reaction Mo((CH3)3CN)2(N(CH3)2)2* → Mo(CH3C(CH2)(CH3)N)((CH3)3CN)(N(CH3)2)2* + H* on Mo(110) precovered with 9.1 H per nm², slab area 1.75 × 10⁻¹⁴ cm² per cell by harmonic transition-state theory on RPBE//rev-vdW-DF2 (remark: may be too fast, as any rise to the separated fragments isn't counted; the reactant is unbound in this method, so this means little) -> 200 °C forward rate constant, log10(k/s⁻¹) 2.0, 300 °C forward rate constant, log10(k/s⁻¹) 3.8, 400 °C forward rate constant, log10(k/s⁻¹) 5.1